DFT results

Task: estimate the r²SCAN+U+rVV10 result for Cu2PuCl6 (space group No. 14).
Answer: nearest-neighbour Cu–Cl distance 2.25 Å and nearest-neighbour Pu–Cl distance 2.60 Å

Task: estimate the r²SCAN result for Sc2Mn5AlB2 (space group P4/mbm).
Answer: nearest-neighbour Mn–B distance 2.17 Å, nearest-neighbour Mn–Al distance 2.64 Å and nearest-neighbour Sc–B distance 2.65 Å

Task: estimate the r²SCAN+rVV10 result for Rb2EuMgSb2 (space group No. 115).
Answer: nearest-neighbour Eu–Sb distance 3.11 Å, nearest-neighbour Mg–Sb distance 3.11 Å and nearest-neighbour Rb–Sb distance 3.75 Å

Task: estimate the r²SCAN result for Ca3Rh2Zn3 (space group No. 63).
Answer: nearest-neighbour Rh–Zn distance 2.47 Å, nearest-neighbour Ca–Zn distance 2.96 Å and nearest-neighbour Ca–Rh distance 3.02 Å

Q: What does r²SCAN give for CoAuSb2 (space group P-3m1)?
A: The nearest-neighbour Co–Sb distance is 2.61 Å and the nearest-neighbour Co–Au distance is 2.71 Å.

Q: What does r²SCAN+rVV10 give for TmOCl (space group No. 166)?
A: The nearest-neighbour Tm–O distance is 2.21 Å and the nearest-neighbour Tm–Cl distance is 2.74 Å.

Task: estimate the r²SCAN result for SrFeGa3 (space group No. 221).
Answer: nearest-neighbour Fe–Ga distance 2.33 Å and nearest-neighbour Sr–Ga distance 3.29 Å

Q: What does r²SCAN give for MgZn10Ga2 (space group No. 69)?
A: The NN Zn–Zn separation is 2.55 Å, the nearest-neighbour Zn–Ga distance is 2.60 Å and the nearest-neighbour Mg–Zn distance is 3.08 Å.

Q: What does r²SCAN+rVV10 give for C10H12Cl2N2 (space group P21/c)?
A: The nearest-neighbour H–N distance is 1.03 Å, the nearest-neighbour C–H distance is 1.08 Å, the NN C–C separation is 1.37 Å and the nearest-neighbour H–Cl distance is 2.05 Å.

Q: What does r²SCAN+rVV10 give for C18H12N6NiS4 (space group P-1)?
A: The nearest-neighbour N–H distance is 1.02 Å, the nearest-neighbour C–H distance is 1.08 Å, the nearest-neighbour C–N distance is 1.16 Å, the NN C–C separation is 1.38 Å, the nearest-neighbour C–S distance is 1.73 Å and the nearest-neighbour Ni–S distance is 2.15 Å.

Task: estimate the r²SCAN result for Ag2AuAl (space group No. 139).
Answer: NN Ag–Ag separation 2.77 Å and nearest-neighbour Au–Al distance 2.77 Å

Task: estimate the r²SCAN+rVV10 result for C6H18N16O6 (space group No. 2).
Answer: nearest-neighbour H–O distance 0.96 Å, nearest-neighbour H–N distance 1.01 Å, nearest-neighbour O–N distance 1.23 Å, nearest-neighbour C–N distance 1.33 Å and NN N–N separation 1.33 Å

Q: What does r²SCAN give for LiAgSiF6 (space group No. 163)?
A: The nearest-neighbour Si–F distance is 1.70 Å, the nearest-neighbour Li–F distance is 2.00 Å and the nearest-neighbour Ag–F distance is 2.46 Å.

Task: estimate the r²SCAN result for FrNaHgF6 (space group P312).
Answer: nearest-neighbour Hg–F distance 2.08 Å, nearest-neighbour Na–F distance 2.31 Å and nearest-neighbour Fr–F distance 3.04 Å

Task: estimate the r²SCAN result for Ca2TaIr4Ge3 (space group P-4m2).
Answer: nearest-neighbour Ir–Ge distance 2.47 Å, nearest-neighbour Ta–Ir distance 2.55 Å and nearest-neighbour Ca–Ge distance 3.15 Å

Q: What does r²SCAN give for Mn6AlP4 (space group P-6m2)?
A: The nearest-neighbour Mn–P distance is 2.27 Å and the nearest-neighbour Al–P distance is 2.70 Å.